Simulation summary

## short-circuited MIM structure (insulator: wurtzite AlN(0001), electrodes: RuAl(110)), 8 cation planes thick, CsCl-type RuAl strained to fit the film, abrupt single-domain model, polarized from bottom to top, with one N moved from the film's outermost layer into the electrode at the bottom interface, one per 83 Å², neutral cell
PBEsol with a finer k-mesh on r2SCAN+rVV10 geometries results
remark: not checked against measurements; the electrode is strained by up to 6.2%
energy with that N displaced into the electrode, relative to leaving it in place: 1.86 eV